* LiHgSBr (Pmma): r2SCAN+rVV10 shifted to the HSE06 gap zero-frequency electronic refractive index 2.07, high-frequency relative permittivity 4.28, 589 nm refractive index 2.14, birefringence Δn at long wavelengths 0.235, Δn(589 nm) 0.266, constringence 20
* BaRh2P2 (I4/mmm): r²SCAN volume-normalized absorption cross section of a small nanosphere in water (400–700 nm) 17 μm²/μm³, volume-normalized absorption cross section of a small nanosphere in water (700–1350 nm) 9.9 μm²/μm³
* La3MgPt8 (R3m): r²SCAN E_f -1.1 eV/atom
* BaZrIr (P4/nmm): r²SCAN density of states at the Fermi energy 0.97 per eV per atom
* MnFeCoGa (Pmmm): r²SCAN mean Mn Bader volume 11.3 Å³, mean Fe Bader volume 12.1 Å³, mean Co Bader volume 12.6 Å³, mean Ga Bader volume 13.6 Å³
* Cu2SiSeS2 (Imm2): HSE computed direct gap Eg^dir 1.34 eV, computed fundamental gap including spin–orbit effects 1.26 eV
* Bi2AuF12 (P-1): HSE computed direct gap Eg^dir 2.08 eV, computed fundamental gap including spin–orbit effects 1.91 eV
* PtI4 (Pbca): r2SCAN+rVV10 ΔE_hull 0.0 meV/atom, cohesive energy Ec 2.55 eV/atom, crystallographic density Dx 6.69 g cm⁻³, formation energy per atom including spin-orbit coupling -0.149 eV/atom; vs experimental value: PtI4 (phase not stated): cohesive energy = 2.22 eV per atom (heats of formation), density = 6.064 g/cm³ (298 K), formation enthalpy = -72.8 kJ/mol (298 K)
* La2RhIn8 (P4/mmm): r²SCAN ε2^inter(0.5 eV) 56, ε2^inter(0.75 eV) 43, ε2^inter(1 eV) 41, ε2^inter(1.25 eV) 39, ε2^inter(1.5 eV) 29, ε2^inter(2 eV) 26
* Ta2MnAl3 (R-3m): r²SCAN E_f -0.4 eV/atom
* SrHgZnF6 (P-31c): r2SCAN shifted to the HSE06 gap zero-frequency electronic refractive index 1.52, high-frequency relative permittivity 2.31, 589 nm refractive index 1.53, birefringence Δn at long wavelengths 0.033, Δn(589 nm) 0.035, constringence 59
* C10H12Br2O2 (P-1): r2SCAN + SOC spin-orbit-induced spin splitting in the valence band 0.00 meV, α (VB spin splitting) 0.00 eV Å, energy separation of the spin-split conduction bands 0.00 meV, spin-splitting strength α in the conduction band 0.00 eV Å
* LaPt2GeSi (P4/nmm): r²SCAN mean La Bader volume 20.3 Å³, mean Pt Bader volume 23.0 Å³, mean Ge Bader volume 15.5 Å³, mean Si Bader volume 12.6 Å³
* Hf15SiO32 (P1): r²SCAN conduction-band density-of-states effective mass 3.0 m_0, conduction band effective density of states Nc at room temperature 1.3e+20 cm^-3, energy separation to the next conduction band 0.04 eV, valence-band hole effective mass 5.3 m_0, mh* (DOS) 5.6 m_0, NV (300 K) 3.3e+20 cm^-3
* TlBiVCl6 (P-31c): r2SCAN+U+rVV10 electron occupation of the 3d subshell per vanadium atom 3.6, V 3d-band center vs. VBM (occupied states) -0.90 eV, electron occupation of the 3p subshell per chlorine atom 5.5, Cl 3p-band center vs. VBM (occupied states) -3.58 eV
* CaSc2Zn6 (P6/mmm): r²SCAN elastic tensor component C11 166 GPa, elastic tensor component C12 42.9 GPa, elastic tensor component C13 39.5 GPa, elastic tensor component C33 89.6 GPa, elastic tensor component C44 36.5 GPa
* Pb2CdO2ICl (Cm): HSE computed bandgap 3.0 eV
* VCu5Al2 (P4/mmm): r²SCAN distance between the nearest copper and aluminum atoms 2.52 angstrom, nearest-neighbour spacing d(Cu–Cu) 2.52 angstrom, distance between the nearest vanadium and copper atoms 2.56 angstrom
* Sr3Ca (Pm-3m): r²SCAN saturation magnetic polarisation Js 0.042 T, Fermi-level spin polarization -13 %
* LaPtGa2Ge (I4mm): r²SCAN 450 nm reflectance 52 %, 550 nm reflectance 56 %, 633 nm reflectance 56 %, 650 nm reflectance 55 %
* La2Rh3InGe4 (P-4m2): r²SCAN intraband plasma frequency 4.07 eV, root-mean-square Fermi velocity 4.91 ×10⁵ m/s, ρ·λ 15.3 ×10⁻¹⁶ Ω m², lowest Drude plasma frequency 2.54 eV, maximum plasma frequency 4.65 eV, product of resistivity and electron mean free path along the most favourable axis 12.1 ×10⁻¹⁶ Ω m²
* Ba2CdThS5 (Cmc2_1): r2SCAN+rVV10 Th 5f-band center vs. VBM (occupied states) -1.17 eV, electron occupation of the 3p subshell per sulfur atom 5.0, S 3p-band center vs. VBM (occupied states) -1.46 eV
* TlMn2O4 (C2/c): HSE computed bandgap 0.0 eV
* Sr3Zn4Al4 (I-43m): r²SCAN ε2^inter(3 eV) 14, ε2^inter(5 eV) 3.9